First-principles data

With DFT (r2SCAN), we obtain for Pt2B (space group P6_3/mmc) a net transport spin polarization along the majority-spin direction of 0.00 %, an ωp,min over all directions of 5.59 eV, a ħω_p (largest principal component) of 6.15 eV, a resistivity × mean free path (ρλ) of 8.8 10⁻¹⁶ Ω m², a ρλ along the best axis of 8.2 10⁻¹⁶ Ω m² and a ρλ along the worst axis of 10.3 10⁻¹⁶ Ω m².
Calculations on HfRu6P4 (space group P-6m2) with DFT (r2SCAN) yield a net transport spin polarization along the majority-spin direction of 0.00 %, an ωp,min over all directions of 2.20 eV, a ħω_p (largest principal component) of 3.86 eV, a resistivity × mean free path (ρλ) of 21.8 10⁻¹⁶ Ω m², a ρλ along the best axis of 12.6 10⁻¹⁶ Ω m² and a ρλ along the worst axis of 34.3 10⁻¹⁶ Ω m².
With DFT (r2SCAN), we obtain for ordered Hf0.75Ti0.25C (space group Pm-3m) a net transport spin polarization along the majority-spin direction of 0.00 %, an ωp,min over all directions of 3.37 eV, a ħω_p (largest principal component) of 3.37 eV, a resistivity × mean free path (ρλ) of 30.7 10⁻¹⁶ Ω m², a ρλ along the best axis of 30.7 10⁻¹⁶ Ω m² and a ρλ along the worst axis of 30.7 10⁻¹⁶ Ω m².
With DFT (r2SCAN), we obtain for Ni6ZnSb (space group Fm-3m) a net transport spin polarization along the majority-spin direction of 11 %, an ωp,min over all directions of 3.41 eV, a ħω_p (largest principal component) of 3.41 eV, a resistivity × mean free path (ρλ) of 16.4 10⁻¹⁶ Ω m², a ρλ along the best axis of 16.4 10⁻¹⁶ Ω m² and a ρλ along the worst axis of 16.4 10⁻¹⁶ Ω m².
With DFT (r2SCAN), we obtain for Sc5SbTe4 (space group I4/m) a net transport spin polarization along the majority-spin direction of 0.00 %, an ωp,min over all directions of 4.11 eV, a ħω_p (largest principal component) of 4.53 eV, a resistivity × mean free path (ρλ) of 14.3 10⁻¹⁶ Ω m², a ρλ along the best axis of 13.2 10⁻¹⁶ Ω m² and a ρλ along the worst axis of 14.9 10⁻¹⁶ Ω m².
Calculations on Hf3C2N (space group Immm) with DFT (r2SCAN) yield a net transport spin polarization along the majority-spin direction of 0.00 %, an ωp,min over all directions of 5.58 eV, a ħω_p (largest principal component) of 6.11 eV, a resistivity × mean free path (ρλ) of 14.1 10⁻¹⁶ Ω m², a ρλ along the best axis of 13.0 10⁻¹⁶ Ω m² and a ρλ along the worst axis of 14.9 10⁻¹⁶ Ω m².
Calculations on Hf4BN3 (space group Pm-3m) with DFT (r2SCAN) yield a net transport spin polarization along the majority-spin direction of 0.00 %, an ωp,min over all directions of 5.72 eV, a ħω_p (largest principal component) of 5.72 eV, a resistivity × mean free path (ρλ) of 12.0 10⁻¹⁶ Ω m², a ρλ along the best axis of 12.0 10⁻¹⁶ Ω m² and a ρλ along the worst axis of 12.0 10⁻¹⁶ Ω m².
With DFT (r2SCAN), we obtain for γ2-AuZn3 a net transport spin polarization along the majority-spin direction of 0.00 %, an ωp,min over all directions of 4.73 eV, a ħω_p (largest principal component) of 4.73 eV, a resistivity × mean free path (ρλ) of 17.1 10⁻¹⁶ Ω m², a ρλ along the best axis of 17.1 10⁻¹⁶ Ω m² and a ρλ along the worst axis of 17.1 10⁻¹⁶ Ω m².
Calculations on BaCo2P2 (space group I4/mmm) with r2SCAN+rVV10 yield a net transport spin polarization along the majority-spin direction of 37 %, a square root of the Fermi-surface average of v_F² of 5.05 10⁵ m/s, an ωp,min over all directions of 2.63 eV, a resistivity × mean free path (ρλ) of 14.6 10⁻¹⁶ Ω m², a ρλ along the best axis of 11.1 10⁻¹⁶ Ω m² and a ρλ along the worst axis of 38.2 10⁻¹⁶ Ω m².
With DFT (r2SCAN), we obtain for SbTe (space group P-3m1) a net transport spin polarization along the majority-spin direction of 0.00 %, an ωp,min over all directions of 0.28 eV, a ħω_p (largest principal component) of 0.51 eV, a ρλ along the best axis of 840.0 10⁻¹⁶ Ω m², a square root of the Fermi-surface average of v_F² of 3.98 10⁵ m/s and an unscreened plasma frequency along a of 0.51 eV.
With DFT (r2SCAN), we obtain for Ho2Rh12As7 (space group P-3) a net transport spin polarization along the majority-spin direction of 0.00 %, an ωp,min over all directions of 1.86 eV, a ħω_p (largest principal component) of 2.78 eV, a resistivity × mean free path (ρλ) of 25.2 10⁻¹⁶ Ω m², a ρλ along the best axis of 16.7 10⁻¹⁶ Ω m² and a ρλ along the worst axis of 33.7 10⁻¹⁶ Ω m².
Calculations on Pr2W2C3 (space group C2/m) with DFT (r2SCAN) yield a net transport spin polarization along the majority-spin direction of 0.00 %, an ωp,min over all directions of 2.38 eV, a ħω_p (largest principal component) of 3.52 eV, a resistivity × mean free path (ρλ) of 26.7 10⁻¹⁶ Ω m², a ρλ along the best axis of 20.4 10⁻¹⁶ Ω m² and a ρλ along the worst axis of 36.4 10⁻¹⁶ Ω m².
Calculations on Y4GeTe3 (space group Cmmm) with DFT (r2SCAN) yield a net transport spin polarization along the majority-spin direction of 0.00 %, an ωp,min over all directions of 3.29 eV, a ħω_p (largest principal component) of 3.49 eV, a resistivity × mean free path (ρλ) of 25.8 10⁻¹⁶ Ω m², a ρλ along the best axis of 24.7 10⁻¹⁶ Ω m² and a ρλ along the worst axis of 26.4 10⁻¹⁶ Ω m².
With DFT (r2SCAN), we obtain for CrB-type VB (space group Cmcm) a net transport spin polarization along the majority-spin direction of 0.00 %, an ωp,min over all directions of 3.50 eV, a ħω_p (largest principal component) of 4.43 eV, a resistivity × mean free path (ρλ) of 13.5 10⁻¹⁶ Ω m², a ρλ along the best axis of 11.9 10⁻¹⁶ Ω m² and a ρλ along the worst axis of 17.9 10⁻¹⁶ Ω m².
With DFT (r2SCAN), we obtain for LiSb4Te7 (space group P-3m1) a net transport spin polarization along the majority-spin direction of 0.00 %, an ωp,min over all directions of 1.38 eV, a ħω_p (largest principal component) of 2.01 eV, a resistivity × mean free path (ρλ) of 56.5 10⁻¹⁶ Ω m², a ρλ along the best axis of 48.0 10⁻¹⁶ Ω m² and a ρλ along the worst axis of 87.4 10⁻¹⁶ Ω m².
With DFT (r2SCAN), we obtain for Ta2Ge (space group I4/mcm) a net transport spin polarization along the majority-spin direction of 0.00 %, an ωp,min over all directions of 3.29 eV, a ħω_p (largest principal component) of 4.18 eV, a resistivity × mean free path (ρλ) of 15.3 10⁻¹⁶ Ω m², a ρλ along the best axis of 11.0 10⁻¹⁶ Ω m² and a ρλ along the worst axis of 19.0 10⁻¹⁶ Ω m².